Computed values

Crystal  Case  Theory  Remark  Result
Co(acac) adsorbed on Al/Co-terminated CoAl(110)  acac: acetylacetonate  rev-vdW-DF2  this method missed its lab check; the program warned about an electronic state  formation energy ΔEf with respect to solid cobalt and gaseous CH4, H2O and H2 4.42 eV
the reaction CH2CC* + O* → CHCC* + OH* on Mo(110)  -  r2SCAN+rVV10//rev-vdW-DF2  the same calculation in rev-vdW-DF2 missed its lab check  activation energy Ea (reference: reactants adsorbed separately) 1.47 eV
low-density non-crystalline InGaZnO4 (mass density 5.24 g/cm³)  O atom (bonded to 2 In and 1 Zn; 2.56 Å from the defect) at an O vacancy holding one H (charge +1; as H on metal; the missing O was bonded to 1 In, 1 Ga and 1 Zn; nearest metals Ga at 1.6 Å, Zn at 2.1 Å, In at 2.5 Å, Zn at 3.0 Å and In at 3.6 Å)  r²SCAN  not checked against measurements; a learned potential made the glass; without the cell's charged background, about 0.2 eV higher per unit of positive charge; with the core hole its sign may differ  initial-state oxygen 1s core-electron binding energy minus its mean value in the film without defects 0.23 eV; initial-state O 1s core-level shift (CLS) from the same atom's binding energy in the pristine structure 0.21 eV
SiH(NMe2)3 adsorbed on hydroxylated α-Al2O3(0001), with 15.3 bridging OH per nm²  molecular adsorption, coverage 0.73 nm⁻²  r2SCAN+rVV10  -  net QTAIM charge of the adsorbate 0.05 e; VL shift upon adsorption 0.39 eV
amorphous In-Ga-Zn-O (In:Ga:Zn = 4:2:3)  In atom (neighbours O at 2.12, 2.14, 2.21, 2.28 and 2.37 Å; H at 1.82 Å; nearest metal Zn at 3.06 Å; 1.82 Å from the defect) at interstitial H (charge -1; as H on metal; nearest metals In at 1.8 Å, In at 2.0 Å, Ga at 2.1 Å, In at 2.6 Å and In at 3.5 Å)  HSE06 ΔSCF on r2SCAN geometries  not checked against measurements; a learned potential made the glass; usually not the lowest form at this charge; without the cell's charged background, about 0.2 eV higher per unit of positive charge  In 3d core-level binding energy shift relative to the In average in the defect-free film -0.24 eV
model SiOCH: methylated a-SiO2, 2.8 Si-CH3 nm⁻², 1.4 OH nm⁻²  bis(2,4-dimethylpentadienyl)ruthenium adsorbed, 1.45 nm² of surface per supercell  optB88-vdW//r2SCAN+rVV10  not checked against measurements; one patch of a glass that a learned potential made; the slab may have a lower form  E_ads of the molecule (negative = bound) -1.15 eV
Co(PF3)3 adsorbate on CoSi2(111), Si-terminated  -  r2SCAN+rVV10//rev-vdW-DF2  the same calculation in rev-vdW-DF2 missed its lab check  formation energy ΔEf with respect to solid cobalt and gaseous HF, PH3 and H2 -7.38 eV
gaseous MgEtCl  name: chloro(ethyl)magnesium  ωB97M-V//ωB97X-D3(BJ)  -  ΔE_relax (cation, neutral geometry → cation geometry) -0.66 eV
bare anatase TiO2(101)  surface Ti atom (bonded to 5 O, and to Cl of the adsorbate; 0.7 Å below the adsorbate-free surface's top heavy atom; one of 2 alike) beside reacted MoOCl4 (split into Cl3MoO (on O and Ti) and Cl (on Ti)), coverage 0.86 per nm²  HSE06 ΔSCF on r2SCAN+rVV10 geometries  its lab check passed, but had no case like this; its calibration, in a metal, may not carry over; other products may be lower; less sure for a transition metal in a compound  Ti 2p3/2 core-level binding energy (CLBE, from the surface's pre-adsorption vacuum level, aligned to one measured peak) 463.48 eV
carbon-depositing step CCO* → CO* + C* on the (211) face of iridium  -  harmonic transition-state theory on RPBE//rev-vdW-DF2  -  log10 k_fwd (s⁻¹) at 200 °C 11.8; log10 k_fwd (s⁻¹) at 300 °C 12.0; log10 k_fwd (s⁻¹) at 400 °C 12.2; log10 of the reverse rate constant in s⁻¹ at 300 °C, per site at unit coverages 0.2
phosphosilicate glass (PSG) with P:Si = 1:8 (Si32P4O74 model)  one HCl molecule, at the bottleneck of one simulation cell, within a ring of 9 Si, 1 P and 10 O, centered 2.14 Å from the nearest atom of the unperturbed glass, shortest contact H···O 2.06 Å  transition-state theory on r2SCAN+rVV10  not checked against measurements; the glass is a bond-switching model; for the intact gas, which may also react with the glass; a lower path may be missing; uncertain by an order of magnitude or more; a real film may be far more permeable  log10 P at 200 °C for that cell (dilute-gas permeability P in mol/(m·s·Pa)) -27.2; log10 P at 400 °C for that cell (dilute-gas permeability P in mol/(m·s·Pa)) -23.5; log10 P at 900 °C for that cell (dilute-gas permeability P in mol/(m·s·Pa)) -19.7
clean ruthenium (0001) surface  acetone adsorbed, 1.01 nm² of surface per supercell  r2SCAN+rVV10  -  dipole moment change per cell upon adsorption (positive end outward = positive) 0.29 e Å; Φ(with adsorbate) − Φ(without adsorbate) -0.53 eV; zero-point energy correction to the adsorption energy 0.00 eV; entropy change upon adsorption within the harmonic approximation, T = 250 °C, p = 1 bar -199 J/(mol K)